Simulation summary

CsSnCl2Br (space group Cm) by SOGGA (remark: doubtful) → average ε∞ 4.608, directionally averaged long-wavelength refractive index 2.147